Simulation summary

[r2SCAN] GdCo3Ga2 (P6/mmm): orbital-resolved DOS at EF for Gd 5d (eV⁻¹ per Gd atom) = 0.36, orbital-resolved DOS at EF for Gd 4f (eV⁻¹ per Gd atom) = 0.029, orbital-resolved DOS at EF for Co 3d (eV⁻¹ per Co atom) = 0.84, orbital-resolved DOS at EF for Ga 4s (eV⁻¹ per Ga atom) = 0.020, orbital-resolved DOS at EF for Ga 4p (eV⁻¹ per Ga atom) = 0.29
[r2SCAN+rVV10] BiScYTe (R3m): orbital-resolved DOS at EF for Y 4d (eV⁻¹ per Y atom) = 0.73, orbital-resolved DOS at EF for Sc 3d (eV⁻¹ per Sc atom) = 0.50, orbital-resolved DOS at EF for Bi 6s (eV⁻¹ per Bi atom) = 0.003, orbital-resolved DOS at EF for Bi 6p (eV⁻¹ per Bi atom) = 0.045, orbital-resolved DOS at EF for Te 5s (eV⁻¹ per Te atom) = 0.002, orbital-resolved DOS at EF for Te 5p (eV⁻¹ per Te atom) = 0.034